First-principles data

## cubic Zr4CN3 (Pm-3m)
rev-vdW-DF2 results
formation enthalpy: -1.75 eV per atom

## monoclinic GeSiN2O (Cm)
LDA results
remark: doubtful: it includes the strain energy of another functional's geometry
formation enthalpy: -1.41 eV per atom

## monoclinic GaB3N2P2 (Cm)
r2SCAN results
formation enthalpy: -0.21 eV per atom

## Ti2Pd3Si2 (R3m)
PW91 results
remark: doubtful: it includes the strain energy of another functional's geometry
formation enthalpy: -0.56 eV per atom